monoclinic CoAu$_{2}$F$_{8}$ [No. 14] / r2SCAN+U / electron density of states mass: 6.1 m_e / effective density of conduction states at 300 K: 3.8e+20 per cm³ / distance to the next conduction band of its spin: 0.00 eV / hole density of states mass: 21 m_e / effective density of valence states at 300 K: 2.3e+21 per cm³ / distance to the next valence band of its spin: 0.08 eV
tetragonal Ta$_{5}$Mn$_{4}$Fe [No. 123] / DFT-r2SCAN / formation energy: -0.11 eV/atom
F₆K₂NaRu [P2₁/c, No. 14] / DFT-r2SCAN / electron density of states mass: 39 m_e / effective density of conduction states at 300 K: 6.1e+21 per cm³ / distance to the next conduction band of its spin: 0.00 eV / hole mass: 20 m_e / hole density of states mass: 14 m_e / effective density of valence states at 300 K: 1.3e+21 per cm³
monoclinic Y$_{4}$BeI$_{5}$ [No. 12] / r2SCAN+rVV10 / nearest neighbours (Y–Be): 2.64 Å / nearest neighbours (Y–I): 3.08 Å
CeSc3(BO3)4 [R32] / r2SCAN+U / elastic constant (C11): 300 GPa / elastic constant (C12): 158 GPa / elastic constant (C13): 106 GPa / elastic constant (C33): 184 GPa / elastic constant (C44): 45.6 GPa / elastic constant (C14): 32.3 GPa
hexagonal Ni$_{2}$HfGa [No. 194] / DFT-r2SCAN / states at the Fermi level: 0.56 per eV per atom
tetragonal ScIrGaAl$_{4}$ [No. 123] / DFT-r2SCAN / mean Bader charge (Sc): 1.36 e / mean Bader charge (Ir): -5.32 e / mean Bader charge (Ga): -1.38 e / mean Bader charge (Al): 1.34 e
rhombohedral LaIr$_{4}$Se$_{8}$ [No. 166] / DFT-r2SCAN / unscreened plasma energy of free electrons: 1.62 eV / least unscreened plasma energy over polarisations: 1.30 eV / lowest plasmon: 0.87 eV / width of clear window above plasmon: 0.00 eV / sunlight absorbed by an opaque piece: 66 % / daylight through a 10 nm film: 35 %